Calculated properties

(311)-oriented L12 Rh3Nb surface, film thickness 5.8 Å by DFT-HSE06 => density of states within about 0.2 eV of the Fermi level 0.564 states/eV per atom
In5Ag (P4/mmm) by rMS-RPBEl => density of states within about 0.2 eV of the Fermi level 0.385 states/eV per atom
SnTaS4 (C2/m), two-dimensional crystal, 3-layer slab by rev-vdW-DF2 => density of states within about 0.2 eV of the Fermi level 0.395 states/eV per atom
(100)-oriented Cu2PdPt8 surface (C2/m), film thickness 13.4 Å by r2SCAN+rVV10 => density of states within about 0.2 eV of the Fermi level 1.260 states/eV per atom
(101)-oriented InAu2 surface (I4/mcm), film thickness 6.8 Å by r2SCAN+D3(BJ)-ATM => density of states within about 0.2 eV of the Fermi level 0.243 states/eV per atom
hcp calcium by optB86b-vdW => density of states within about 0.2 eV of the Fermi level 1.395 states/eV per atom, mean Fermi velocity 3.265 10⁵ m/s
ErAu4 (I4/m) by DFT-HSE06 => density of states within about 0.2 eV of the Fermi level 1.109 states/eV per atom, spin polarisation near the Fermi level -76.33 %, largest spin moment on one atom 2.543 μB
CuNb2Se6 (C2/m), sheet, 2 layers by vdW-DF-cx => density of states within about 0.2 eV of the Fermi level 0.364 states/eV per atom
Zn2YBaGe2, (11-20)-oriented film, ≈8-Å-thick layer with the outermost Zn substituted by Hg, indices in the ordered crystal's lattice basis by BEEF-vdW => density of states within about 0.2 eV of the Fermi level 0.650 states/eV per atom
TiCuSn4 (P4/mcc), (101) surface, 8.4 Å film by DFT-PBEsol => density of states within about 0.2 eV of the Fermi level 0.774 states/eV per atom
(100)-oriented MoWC surface (Pca21), film thickness 6.0 Å by DFT-r2SCAN => density of states within about 0.2 eV of the Fermi level 0.624 states/eV per atom
In2Au3Pd4 (C2/m) by r2SCAN+rVV10 => density of states within about 0.2 eV of the Fermi level 0.301 states/eV per atom
Ga2ZnPt2, (100)-oriented film, with a thickness of about 14 Å, orientation given in the ordered crystal's own axes by DFT-r2SCAN => density of states within about 0.2 eV of the Fermi level 0.344 states/eV per atom
AlZn2Mg2, (100)-oriented film, ≈13-Å-thick layer with the outermost Mg substituted by Pb, indices in the ordered crystal's lattice basis by HISS (remark: doubtful) => density of states within about 0.2 eV of the Fermi level 0.324 states/eV per atom
(11-20)-oriented GaInPd2 surface (P63/mmc), film thickness 8.3 Å by rev-vdW-DF2 => density of states within about 0.2 eV of the Fermi level 0.416 states/eV per atom
(0001)-oriented Pt3Mg4 surface (R-3m), film thickness 7.1 Å by r2SCAN+SOC (remark: doubtful) => density of states within about 0.2 eV of the Fermi level 0.399 states/eV per atom
AuMg2Ba (Cmcm) by BEEF-vdW => density of states within about 0.2 eV of the Fermi level 0.564 states/eV per atom
(110)-oriented AlWTi2 surface (Fm-3m), film thickness 11.1 Å by DFT-HSE06 => density of states within about 0.2 eV of the Fermi level 0.674 states/eV per atom
(110)-oriented GaCuGe surface (F-43m), film thickness 10.2 Å by HISS+SOC => density of states within about 0.2 eV of the Fermi level 0.324 states/eV per atom
TaHf2S4Se2 (C2/m), two-dimensional crystal, 4-layer slab by SCAN+rVV10 => density of states within about 0.2 eV of the Fermi level 0.330 states/eV per atom
(010)-oriented Ga2InZnBa surface (Imm2), film thickness 11.3 Å by r2SCAN+SOC (remark: doubtful) => density of states within about 0.2 eV of the Fermi level 0.465 states/eV per atom
Ag5Cu (Amm2), (010) surface, 8.4 Å film by vdW-DF2 => density of states within about 0.2 eV of the Fermi level 0.319 states/eV per atom
(100)-oriented SnAuPd4 surface (C2/m), film thickness 4.2 Å by DFT-HSE06 => density of states within about 0.2 eV of the Fermi level 0.557 states/eV per atom
(100)-oriented Sn2Rh2Sr surface (P4/nmm), film thickness 9.0 Å by DFT-r2SCAN => density of states within about 0.2 eV of the Fermi level 0.580 states/eV per atom
InTa3 (P4/mmm) by DFT-HSE06 => density of states within about 0.2 eV of the Fermi level 0.427 states/eV per atom, mean Fermi velocity 4.779 10⁵ m/s
(001)-oriented Sn2AgAu surface (P21/m), film thickness 7.0 Å by DFT-PBEsol => density of states within about 0.2 eV of the Fermi level 0.387 states/eV per atom
(100)-oriented Mo4Zr surface (I4/m), film thickness 10.7 Å by DFT-HSE06 => density of states within about 0.2 eV of the Fermi level 0.654 states/eV per atom
(110)-oriented AuYMg2 surface (Cmcm), film thickness 12.1 Å by DFT-r2SCAN => density of states within about 0.2 eV of the Fermi level 0.630 states/eV per atom
Ti2Sr2As2OF2 (I4/mmm) by MS0 => density of states within about 0.2 eV of the Fermi level 0.372 states/eV per atom
(010)-oriented Al2IrHf surface (Cmcm), film thickness 14.3 Å by DFT-r2SCAN => density of states within about 0.2 eV of the Fermi level 0.330 states/eV per atom
(110)-oriented SnZnCoRh surface (F-43m), film thickness 8.6 Å by DFT-r2SCAN => density of states within about 0.2 eV of the Fermi level 0.445 states/eV per atom, spin polarisation near the Fermi level -8.36 %, largest spin moment on one atom 1.638 μB
(010)-oriented Ga2Pd2Ba3 surface (Immm), film thickness 9.8 Å by DFT-HSE06 => density of states within about 0.2 eV of the Fermi level 0.628 states/eV per atom